{"formula": "AgIn5", "case": "(010) thin film, around 13 angstroms thick, outermost indium swapped out for cadmium", "xc": "optB88-vdW", "calculated band gap [eV]": 0.0}
{"formula": "Cs2PdS2", "sg": "Cmc2_1, orthorhombic", "xc": "HSE12+SOC", "calculated band gap [eV]": 2.6}
{"formula": "K2NaBi", "sg": "P6_3/mmc, hexagonal", "case": "(10-10) surface plane, 9.8 Å thin film", "xc": "HISS", "calculated band gap [eV]": 0.3}
{"formula": "GdPt2Si2", "sg": "P4/nmm", "xc": "HSEsol", "calculated band gap [eV]": 0.0}
{"formula": "Ti5In", "sg": "Amm2", "case": "(010) surface, 4.4 Å film", "xc": "HSE06 hybrid DFT", "calculated band gap [eV]": 0.0}
{"formula": "V4W3Mn", "sg": "P4/mmm, tetragonal", "case": "(110) surface plane, 10.6 Å thin film", "xc": "r²SCAN+rVV10", "calculated band gap [eV]": 0.0}
{"formula": "Ge3SeTe2", "sg": "P3m1", "case": "(11-20) surface, 10.2 Å film", "xc": "HSE06 hybrid DFT", "calculated band gap [eV]": 1.1}
{"formula": "V2CoNi2Si4", "sg": "P3m1, trigonal", "case": "(11-20) surface plane, 5.6 Å thin film", "xc": "r2SCAN meta-GGA", "remark": "doubtful", "calculated band gap [eV]": 0.0}
{"formula": "TiCl2 (titanium dichloride)", "sg": "R3m, rhombohedral", "case": "two-dimensional crystal, 1L nanosheet", "xc": "rVV10", "calculated band gap [eV]": 0.9}
{"formula": "Ti4Mo3", "case": "(10-11) thin film, film thickness ~11 Å, {433}-oriented with respect to the parent cubic axes, Ta in place of the outermost Ti", "xc": "DFT-LDA", "calculated band gap [eV]": 0.0}
{"formula": "FrPbSb", "sg": "C2/m", "case": "(010) surface, 9.2 Å film", "xc": "SG4", "calculated band gap [eV]": 0.0}
{"formula": "Li3Hg2In3S8", "sg": "P-4", "xc": "HISS", "calculated band gap [eV]": 2.8}